Computed values

We ran DFT-r2SCAN on antipolar Pbca ZrO2 co-doped with 6.25% Al and 3.12% Ge on the cation sublattice and charge-compensated by 1.56% vacancies on the O sublattice (fully relaxed, single Zr29Al2GeO63 SQS) (remark: not checked against measurements; the polar phase is strongly distorted) and found that its energy relative to the polar Pca21 phase is 27.6 meV per formula unit.
We ran r2SCAN+rVV10 on antipolar orthorhombic (Pbca) ZrO2 with Sc on 3.12% of the cation sites and Ta on 3.12% of the cation sites (stress-free, one quasi-random Zr30ScTaO64 cell) (remark: not checked against measurements) and found that its energy relative to the polar Pca21 phase is -14.0 meV per formula unit.
When tetragonal (P42/nmc) HfO2 with Bi on 12.5% of the cation sites and compensating vacancies on 3.12% of the O sites (stress-free, one quasi-random Hf28Bi4O62 cell) is calculated with DFT (LDA) (remark: the same calculation in r2SCAN+rVV10 missed its lab check; the tetragonal cell is distorted, and is tetragonal only on average), the energy relative to the polar Pca21 phase is -13.1 meV per formula unit.
We ran r2SCAN+rVV10 on antipolar orthorhombic (Pbca) HfO2 doped with 6.25 cat.% In, charge-compensated by oxygen vacancies on 1.56% of the O sites (fully relaxed, single Hf30In2O63 SQS) (remark: not checked against measurements) and found that its energy relative to the polar Pca21 phase is -15.5 meV per formula unit.